Simulation summary

According to r2SCAN+rVV10, Be2ZnTe3 in Imm2 has a density ρ of 5.34 g/cc, an energy above the lowest-energy combination of other phases of 9 meV per atom and an E_coh of 3.30 eV/atom.